DFT (r2SCAN) predicts that BaOs2O6 in P-31m has a largest atomic moment of 1.16 μB, a magnetisation of 0.00 T and a lead of parallel spins over the best other order of -280 meV per magnetic atom.
DFT (r2SCAN) gives K5SiN3 in P21/m (remark: the magnetic order is undecided) a largest atomic moment of 0.18 μB and a lead of parallel spins over the best other order of -3 meV per magnetic atom.
DFT (r2SCAN) predicts that Ti2CuSn in P4/nmm has a largest atomic moment of 0.52 μB, a magnetisation of 0.00 T, a size of the spin polarisation at Fermi level of 0.00 % and a lead of parallel spins over the best other order of -7 meV per magnetic atom.
r2SCAN+rVV10 gives FeSc2Te4 in Pm a largest atomic moment of 3.19 μB, a magnetisation of 0.00 T and a lead of parallel spins over the best other order of -64.3 meV per magnetic atom.
r2SCAN+rVV10 gives Mn2VS3 in R-3m a largest atomic moment of 4.24 μB, a magnetisation of 0.00 T and a lead of parallel spins over the best other order of -202 meV per magnetic atom.
DFT (r2SCAN) gives BaSr5As3 in Cm (remark: the magnetic order is undecided) a largest atomic moment of 0.07 μB, a magnetisation of 0.07 T and a size of the spin polarisation at Fermi level of 40 %.
r2SCAN+U+rVV10 predicts that Cr2Ru2O11 in P-1 has a largest atomic moment of 1.08 μB, a magnetisation of 0.00 T and a lead of parallel spins over the best other order of -175 meV per magnetic atom.
DFT (r2SCAN) gives CdTi2Se4 in C2/m (remark: the magnetic order is undecided) a largest atomic moment of 0.80 μB, a magnetisation of 0.15 T, a size of the spin polarisation at Fermi level of 99 % and a lead of parallel spins over the best other order of 1 meV per magnetic atom.
DFT (r2SCAN) gives LiAg2F6 in C2/c a largest atomic moment of 0.81 μB and a magnetisation of 0.00 T.
DFT (r2SCAN) gives CoPd5Pb2Bi2Se4 in Cm (remark: the magnetic order is undecided) a largest atomic moment of 1.44 μB, a magnetisation of 0.00 T, a size of the spin polarisation at Fermi level of 0.00 % and a lead of parallel spins over the best other order of -0.9 meV per magnetic atom.
DFT (r2SCAN) gives MnFe4N5 in Imm2 a largest atomic moment of 3.15 μB, a magnetisation of 0.00 T, a size of the spin polarisation at Fermi level of 0.00 % and a lead of parallel spins over the best other order of -227.8 meV per magnetic atom.
DFT (r2SCAN) predicts that CuAl3O6 in R-3 (remark: the magnetic order is undecided) has a largest atomic moment of 1.05 μB, a magnetisation of 0.27 T and a lead of parallel spins over the best other order of 0.0 meV per magnetic atom.
DFT (r2SCAN) gives NiMn2S4 in Fd-3m a largest atomic moment of 3.57 μB, a magnetisation of 0.59 T, a size of the spin polarisation at Fermi level of 100 % and a lead of parallel spins over the best other order of 67 meV per magnetic atom.
r2SCAN+U predicts that CoSnO3 (cobalt metastannate) in R3c has a largest atomic moment of 2.57 μB, a magnetisation of 0.00 T and a lead of parallel spins over the best other order of -17 meV per magnetic atom.
DFT (PBEsol) predicts that CoPdSe2 in P42/mmc has a largest atomic moment of 1.31 μB, a magnetisation of 0.00 T, a size of the spin polarisation at Fermi level of 0.00 % and a lead of parallel spins over the best other order of -51 meV per magnetic atom.
r2SCAN+U predicts that Fe7RuO12 in R3 (remark: the magnetic order is undecided) has a largest atomic moment of 3.89 μB, a magnetisation of 0.23 T, a size of the spin polarisation at Fermi level of 100 % and a lead of parallel spins over the best other order of -176 meV per magnetic atom.
r2SCAN+U gives Nb2VO5 in P21/c a largest atomic moment of 1.86 μB, a magnetisation of 0.00 T and a lead of parallel spins over the best other order of -80 meV per magnetic atom.
DFT (r2SCAN) gives FeGa2 in P4/mmm a largest atomic moment of 2.63 μB, a magnetisation of 0.63 T, a size of the spin polarisation at Fermi level of 7 % and a lead of parallel spins over the best other order of 14.7 meV per magnetic atom.
DFT (r2SCAN) gives GdInO2 in C2/m (remark: the magnetic order is undecided) a largest atomic moment of 6.85 μB.
DFT (r2SCAN) predicts that Mn3Al5 in I4/mmm has a largest atomic moment of 3.16 μB, a magnetisation of 0.29 T, a size of the spin polarisation at Fermi level of 24 % and a lead of parallel spins over the best other order of -40.9 meV per magnetic atom.
DFT (r2SCAN) predicts that ordered ScSn0.5Ge0.5 in C2/m (remark: the magnetic order is undecided) has a largest atomic moment of 0.14 μB, a magnetisation of 0.03 T and a size of the spin polarisation at Fermi level of 22 %.
DFT (r2SCAN) predicts that LiGd4H3Cl8 in Pm (remark: the magnetic order is undecided) has a largest atomic moment of 6.88 μB, a magnetisation of 0.00 T and a lead of parallel spins over the best other order of -19 meV per magnetic atom.
r2SCAN+U predicts that BaNi2Cl6 in P-1 (remark: the magnetic order is undecided) has a largest atomic moment of 1.68 μB, a magnetisation of 0.15 T and a lead of parallel spins over the best other order of 0.0 meV per magnetic atom.
DFT (r2SCAN) predicts that Y2TiN2 in P21/m has a largest atomic moment of 0.54 μB, a magnetisation of 0.00 T, a size of the spin polarisation at Fermi level of 0.00 % and a lead of parallel spins over the best other order of -50 meV per magnetic atom.
r2SCAN+U gives HfTiF6 in Fm-3m a largest atomic moment of 1.41 μB, a magnetisation of 0.00 T and a lead of parallel spins over the best other order of -2 meV per magnetic atom.
DFT (r2SCAN) gives Fe2WO6 in P-31m a largest atomic moment of 3.85 μB, a magnetisation of 0.00 T and a lead of parallel spins over the best other order of -55 meV per magnetic atom.
DFT (r2SCAN) predicts that NbFe2Rh3 in P-4m2 (remark: the magnetic order is undecided) has a largest atomic moment of 3.02 μB, a magnetisation of 0.83 T, a size of the spin polarisation at Fermi level of 20 % and a lead of parallel spins over the best other order of 0.0 meV per magnetic atom.
r2SCAN+rVV10 predicts that Fe2AlSb in P3m1 (remark: the magnetic order is undecided) has a largest atomic moment of 2.69 μB, a magnetisation of 0.00 T, a size of the spin polarisation at Fermi level of 0.00 % and a lead of parallel spins over the best other order of -1 meV per magnetic atom.
r2SCAN+U predicts that CoPtGa2O6 in I212121 has a largest atomic moment of 2.56 μB, a magnetisation of 0.00 T and a lead of parallel spins over the best other order of -3 meV per magnetic atom.
DFT (r2SCAN) predicts that Mn3GeC in Cmcm has a largest atomic moment of 2.78 μB, a magnetisation of 0.00 T, a size of the spin polarisation at Fermi level of 0.00 % and a lead of parallel spins over the best other order of -22 meV per magnetic atom.
DFT (r2SCAN) predicts that ThMn12-type YFe12 in I4/mmm has a largest atomic moment of 2.89 μB, a magnetisation of 2.08 T, a size of the spin polarisation at Fermi level of 54 % and a lead of parallel spins over the best other order of 190 meV per magnetic atom.
r2SCAN+rVV10 gives NiScAlS4 in Imma a largest atomic moment of 1.40 μB, a magnetisation of 0.00 T and a lead of parallel spins over the best other order of -120 meV per magnetic atom.